| Formula | Space group | Theory | Remark | Result |
|---|---|---|---|---|
| TiTa8Sn intermetallic | R3m, No. 160 | r²SCAN | - | largest atom-resolved magnetic moment 0.54 μB; magnetization 0.03 T; absolute DOS spin polarization at EF 6 %; min(E_non-FM) − EFM 5.2 meV per magnetic atom |
| LiNi12O13 | C2/m | r²SCAN | - | formation enthalpy -1.22 eV atom⁻¹ |
| titanium orthosilicate | Cmcm, No. 63 | r²SCAN | - | D_calc 3.55 g/cm3; energy relative to competing phases 139 meV atom⁻¹; energy of cohesion 6.47 eV atom⁻¹ |
| Ni2RhIr2 intermetallic | Immm, No. 71 | r²SCAN | the magnetic order is undecided | largest atom-resolved magnetic moment 0.56 μB; magnetization 0.27 T; absolute DOS spin polarization at EF 17 %; min(E_non-FM) − EFM 0.0 meV per magnetic atom |